Calculated properties

SevenNet-l3i5 (machine-learned potential) run on SrHfPt₂ (P4/mmm, #123) finished: shear modulus (Hill average) = 28.25 GPa, Young's modulus (Hill average) = 77.73 GPa, elastic constant C11 = 150.8 GPa, elastic constant C12 = 81.75 GPa, elastic constant C13 = 71.36 GPa, elastic constant C33 = 190.7 GPa
SevenNet-l3i5 (machine-learned potential) run on MgAl₂HfO₆ (R3, #146) finished: volume = 10.0 Å³ per atom